crystal & space group & theory & enthalpy of formation [eV/atom] \\
\hline
Ba2HfSnO6 & R-3m & r²SCAN & -3.07 \\